Computed values

calcium and zirconium co-doped GaN, hexagonal BN-like polymorph with planarity enforced, 8.33% and 8.33% of cation sites respectively, εxx = εyy = +2% referred to the wurtzite phase's (0001) plane, one SQS realization, Ga40Ca4Zr4N48 by DFT-LDA (remark: not checked against measurements) -> a-axis lattice parameter 3.304 Å, c-axis lattice parameter 4.781 Å
Rh in Fm-3m, cleavage along a (111) plane doped with Ca at Rh sites, calcium sheet concentration 4.0/nm², equivalent to 1 in every 4 primitive planar cells, neutral supercell, split at an interlayer distance of 2.19 Å by PBEsol on rescaled r²SCAN geometries (remark: not checked against measurements; may be of another magnetic state) -> W_sep(with Ca) − W_sep(pure) per Ca atom for rigid cleavage -0.90 eV, ideal cleavage strength (rigid separation, estimated at the opening where the r2SCAN stress peaks) 31.4 GPa, relative change in cohesive strength vs. the pure crystal (estimated at the r2SCAN peak-stress separation) -17.1 %
α-cristobalite SiO2(101) surface with 4.9 single silanols/nm², etch step (*CH2)SiF(CH3)2 + HF(g) + NH3(g) → *CH3 + NH3(g) + SiF2(CH3)2(g) (HF breaking the last Si-C back bond, with NH3 as the proton's relay), supercell cross-section 1.63 nm² by r²SCAN+rVV10 -> product C-H bond length (new bond) 1.09 Å
Si diffusion along the Σ11 (113)[1-10] symmetric tilt grain boundary in bcc Mo by RPBE (remark: the same calculation in r2SCAN missed its lab check) -> energy penalty for substitutional occupancy by Si relative to its most stable state there 0.00 eV, ΔE(Si_Mo–V_Mo) vs. the lowest-energy Si configuration there 1.18 eV, excess energy of interstitial or interstitialcy Si over the most favorable Si state there 0.75 eV
reaction of H3O⁺(aq) with the SiCN model cluster SiF3-NHCH3 that hydrolyzes the Si–N bond, extra explicit waters: 3, etchant: 1 M, mechanism: associative by ωB97M-V/C-PCM//B3LYP-D4 (remark: this method missed its lab check; probably too high, as the hydronium must stay beside the bond; ωB97M-V's Si-N barriers are far below those from measured etch rates) -> largest free energy barrier at 25 °C measured from the reactants or any preceding on- or off-pathway minimum 69.0 kJ/mol, log10 of the reaction rate per bond in 1/s from the Eyring equation at 25 °C with 1 M etchant 0.7
gaseous AlMe2(OCH2CF3), name: dimethyl(2,2,2-trifluoroethoxo)aluminium by binary-encounter-Bethe (BEB) theory on G0W0 levels//ωB97X-D3(BJ) (remark: not checked against measurements) -> total EI cross section (12 eV) 0.271 Å², total EI cross section (15 eV) 1.48 Å², total EI cross section (20 eV) 4.97 Å², total EI cross section (30 eV) 10.8 Å², total EI cross section (50 eV) 16.2 Å², total EI cross section (70 eV) 17.8 Å²
amorphous 3:1:1 indium-gallium-zinc oxide, O atom (bonded to 1 In, 1 Ga and 1 Zn; 3.52 Å from the defect) at interstitial H (charge -1; as a hydroxyl; nearest metals In at 2.7 Å, In at 2.7 Å, In at 2.7 Å, In at 2.8 Å and Ga at 3.1 Å) by LAK on r²SCAN geometries (remark: such values missed their lab check; a learned potential made the glass; metals trap two of the electrons, and in HSE06 such forms are almost never as stable as charge +1; includes a lasting rearrangement of the glass) -> ¹⁷O NMR quadrupolar coupling parameter C_Q 4.12 MHz
(0001) surface of β-Si3N4 bearing 6.0 NH2 and 6.0 NH per square nanometer, band of the symmetric N-C stretch of CH3 bonded to N (one mode per cell) at the reacting site after the step N-H* + Mo(NtBu)2(NMe2)2 → N-Mo(NtBu)2(NMe2)* + HNMe2, supercell cross-section 1.5 nm² by rev-vdW-DF2 (remark: such values missed their lab check in r2SCAN+rVV10; the product may have lower forms) -> harmonic normal-mode frequency 954 cm⁻¹